Q: What does r2SCAN give for aluminum titanium tantalum oxide (Al₇TiTa₁₆O₄₈) in Fmm2?
A: The formation energy is -3.1 eV/atom.

Q: What does r2SCAN give for Nb4O5 in P42/nmc?
A: The density is 7.02 g/cm³, the energy above competing phases is 14 meV/atom and the cohesive energy is 6.85 eV/atom.

Task: estimate the PET-MAD corrected by r2SCAN+U, by classical dynamics result for rubidium bismuth fluoride (RbBiF₄) in R-3m (element: F, temperature: 800, vacancies: 0).
Answer: log10 of F's tracer diffusion coefficient (or its upper limit) at 800 K in the perfect crystal, in dynamics under a potential corrected by DFT -5.06 cm²/s, log ionic conductivity of F (or its upper limit) at 800 K in the perfect crystal 0.02 log₁₀ of S/cm and activation energy of F's diffusion in the perfect crystal, in dynamics under a potential corrected by DFT 0.20 eV

Task: estimate the r2SCAN result for magnesium gallium arsenide (Mg₃Ga₁₀As₁₂) in P3m1.
Answer: formation energy -0.5 eV/atom